First-principles data

| Formula | Symmetry | System | Method | Remark | Result |
|---|---|---|---|---|---|
| Pt3Si2 | Cmcm, orthorhombic | - | PET-OMat-S (machine-learned potential) | - | E_f -0.67 eV/atom |
| ordered AlP0.75As0.25 | P-4m2, tetragonal | -1% biaxial strain in the (001) plane | PBEsol on HSE06 bands with spin–orbit coupling | - | mean electron mobility in the plane of strain at 300 K 590.8 cm2/V·s |
| ordered YTe0.5Se0.5 | R3m, rhombohedral | +0.75% uniaxial strain along [11-20] | r2SCAN meta-GGA | - | lattice constant c 21.74 angstrom; volumetric mass density 5.983 g/cm³; mean NN distance 2.912 angstrom; shortest Y–neighbor distance in the first coordination shell 2.822 angstrom; d_max from Y to its first coordination shell 3.154 angstrom; mean transverse normal strain -0.212 % |
| ordered InSe0.75S0.25 | R3m, rhombohedral | +2% biaxial strain in the (0001) plane, other dimensions held | DD-r²SCANH | - | calculated bandgap energy 1.27 eV |
| PbMgCd2Zn2Se6 | Cm | - | r2SCAN meta-GGA | - | electron effective mass m* 0.32 m0 |
| RbLiCu2Br4 | I222, orthorhombic | - | DFT-LDA | - | calculated bandgap energy 2.05 eV |
| Rb4SnGe3Sb2Bi2 | Cm, monoclinic | - | HSE06 hybrid DFT | doubtful: the gap is so narrow that the bands may be inverted | harmonic mean of the directional hole effective masses 0.257 m0 |
| Pb3SSe2 | P-3m1, trigonal | - | HSE06 hybrid DFT | - | calculated direct band gap 0.830 eV |
| ordered Cd0.25Mg0.75O | R-3m, rhombohedral | - | DFT (PBEsol) | - | volumetric mass density 5.049 g/cm³; mean NN distance 2.145 angstrom; cell length a 3.055 angstrom; average distance from the Mg site to its 6 nearest neighbors 2.128 angstrom |
| InGaAsSb | I212121, orthorhombic | - | PET-OMAD-S (machine-learned potential) | - | E_f -0.15 eV/atom |
| Ni4Au | R-3m | - | DFT (PBEsol) | without LO-TO splitting | highest phonon wavenumber at q = 0 (without LO–TO splitting) 293 cm-1 |
| Cs2CaI3Cl | Immm, orthorhombic | - | HSE06 hybrid DFT | - | calculated bandgap energy 5.13 eV |